Simulation summary

Compound; Symmetry; Functional; G [GPa]; Young's modulus E [GPa]
Li4SrCaSi2; R-3m, no. 166; r2SCAN+rVV10; 26.6; 65.6
Li4EuNbN4; P2/m, no. 10; r²SCAN; 93.6; 220
U2V; P6/mmm, no. 191; r²SCAN; 145; 341
sodium hexafluoroantimonate; Fm-3m, no. 225; r²SCAN; 11; 28
beta-Na2ThF6; -; r²SCAN; 29.1; 75
W3CrSi8; P4/mmm, no. 123; r²SCAN; 199.9; 464
ScCu4Au; F-43m, no. 216; r²SCAN; 53; 141
EuCdPb; P63mc, no. 186; r²SCAN; 28; 68
LaIrCuGe2; P4/nmm; PBE; 41; 109
ScCo2In; Fm-3m, no. 225; r²SCAN; 75; 181
CsAgPdTe2; P2/m, no. 10; r²SCAN; 12; 31
SmCuS2; P21/c, no. 14; r2SCAN+rVV10; 46; 117
TlAgCdSe2; P21/c; r2SCAN+rVV10; 11; 31
Pb6C24ClF11; P1, no. 1; r2SCAN+rVV10; 49; 122
Cs3VF6; I4/m; r2SCAN+rVV10; 9; 24
SrOsSi; P4/nmm, no. 129; r²SCAN; 31; 70